First-principles data

Al1 Au1 Pt1 Sc1 in F-43m, #216 by HLE17 -> density of states within about 0.2 eV of the Fermi level 0.532 states/eV per atom, mean Fermi velocity 6.419 10⁵ m/s
Ti2NbTe4 in C2/m by SevenNet-l3i5 (machine-learned potential) -> energy of formation -0.64 eV/atom
Co2 Mn1 Ni1 in I-4m2, #119 by DFT-LDA -> energy of formation 0.03 eV/atom
Ge3 Ni7 Si1 in P-6m2, #187 by DFT (PBEsol) -> density of states within about 0.4 eV of the Fermi level 0.520 states/eV per atom
Bi2 Ga1 S6 Sb1 in R3m, #160 by BEEF-vdW -> calculated smallest direct gap 0.749 eV
Mo6 Ru7 in R-3m, #166, on the lattice of Mo6Co7 by r2SCAN meta-GGA -> mean distance to the nearest neighbour 2.433 Å, mean distance from the Ru site to its first shell of neighbours 2.568 Å
SrAgTeI in P4/nmm by WC (remark: doubtful: the gap is so narrow that the bands may be crossed or inverted) -> calculated smallest direct gap 0.207 eV
SnO2 in P21/c by r2SCAN meta-GGA -> mean electron mass 0.25 m_e; vs expt.: SnO2 (rutile, P42/mnm): electron mass = 0.24 m_e
Ag1 Ca1 Sb1 in Pnma, #62, +1% biaxial strain in the (001) plane by r2SCAN meta-GGA -> onset of strong absorption (10 per μm) 1.579 eV, reflectance at 589 nm 45.03 %, refractive index at 589 nm 4.556, extinction coefficient at 589 nm 1.511, refractive index at 193 nm 1.313, extinction coefficient at 193 nm 1.686
KNbO3 in Pm-3m by rMGGAC -> calculated band gap 2.08 eV
ordered In<sub>0.5</sub>Ga<sub>0.5</sub>S in P3m1, #156, on the lattice of InGaSe2 by r2SCAN meta-GGA -> mean electron mass 0.22 m_e
C1 In2 O1 in R-3m, #166 by r2SCAN meta-GGA -> density of states within about 0.2 eV of the Fermi level 0.098 states/eV per atom
In1 O3 Si1 in P-31m, #162, -3% uniaxial strain along [1-100], other dimensions held by HSE06 hybrid DFT -> calculated band gap 3.61 eV
Al2 Mo1 Rh3 in P4/mmm, #123, +1.5% uniaxial strain along [001] by DFT (PBEsol) (remark: doubtful: the average over energy may be far from the value at the Fermi level itself, and can even change the other way) -> density of states within about 0.2 eV of the Fermi level 0.413 states/eV per atom
Bi2 Ge2 S2 Te3 in R3m, #160, +1.6% biaxial strain in the (0001) plane by rev-vdW-DF2 (remark: doubtful) -> mean electron mass 0.21 m_e
Al2 In1 Po4 Tl1 in P4/mcc, #124 by DFT (PBEsol) -> energy relative to the I422 order -0.200 meV/atom
VCoGe in P4/nmm by PET-OMat-S (machine-learned potential) -> bulk modulus 135 GPa
Pb4 Se2 Sn1 Te3 in Imm2, #44, +4.5% biaxial strain in the (010) plane, other dimensions held by DFT (PBEsol) -> hole mass (harmonic mean over directions) 0.161 m_e, energy relative to the unstrained cell 38.02 meV/atom, mean in-plane stress, positive in tension 3.441 GPa
Ge1 Mn2 V1 in P4/mmm, #123, +2.4% biaxial strain in the (100) plane, other dimensions held by OFR2 (remark: doubtful) -> net moment 0.25 μB/atom
Ag3 Au1 Co3 Rh1 in P-4m2, #115 by MACE-MPA-0 (machine-learned potential) (remark: without LO-TO splitting) -> top optical phonon 195 cm-1
CsKPb2As2 in P3m1 by DFT (PBEsol) -> bulk modulus 23 GPa
C4H6N4O3Se2 in P-1, at 2 GPa by DD-RSH-CAM -> calculated smallest direct gap 5.705 eV
Mg2 O7 Sr1 Ti2 in P1, #1 by DFT (PBEsol) (remark: doubtful: it relaxed to a cell whose proportions differ from the given one's by over 8%) -> mean electron mass 1.82 m_e
CsAlSe2 in Immm, at 8 GPa by r2SCAN meta-GGA -> volume 26.3 Å³/atom